Computed values

At the DFT-r2SCAN level, NbMo₆ [R3̄] shows an a of 11.86 Å, a length of lattice vector c of 2.746 Å, a mass density of 9.958 g/cm³, a nearest-neighbor distance averaged over all atoms of 2.721 Å and a shortest nearest-neighbor distance of 2.716 Å.
According to DFT-r2SCAN, ordered BaTe₀.₅Se₀.₅ [P4/mmm] has a cell volume per atom of 35.0 Å³/atom.
At the DFT-r2SCAN level, Sr2AuZn3 [Imm2] shows a mass density of 6.271 g/cm³, a nearest-neighbor distance averaged over all atoms of 2.835 Å and an average distance between Sr and its 16 nearest neighbours of 3.626 Å.
At the OFR2 level, HfNiCuIn [F4̄3m] shows a density of states within about 0.4 eV of the Fermi energy of 0.435 states/eV per atom.
According to DFT-HSE06, the (101̄0) surface plane of Zr₂MoB₆ [P6/mmm] (thickness t = 9.3 Å) has a work function of 4.20 eV.
At the r2SCAN-L level, ZnO [I4cm] (remark: doubtful: it includes the strain energy of another functional's geometry) shows a formation energy from the elements of -1.49 eV atom⁻¹. Experimentally, ZnO (hexagonal, P63mc) has a formation enthalpy of -348 kJ/mol (293 K).
According to DFT-HSE06, Ta substituting for Ti (site 2 of 3) in MgTi5Ni6 [C2/m] (1 in 10) has a density of states within about 0.4 eV of the Fermi energy of 0.575 states/eV per atom.
At the HISS+SOC level, a slab model of the (100) surface of Ta₂WMo₆ (~12 Å thick, indexed on the ordered crystal's axes, outermost Mo replaced by Ti) shows a work function of 3.66 eV.